Within rev-vdW-DF2, an isolated Ag atom on Ru(0001) precovered with 1 ML of fcc-site H (remark: the same calculation in r2SCAN+rVV10 missed its lab check on barriers) is found to have an E_d (hopping, easiest direction) of 0.194 eV.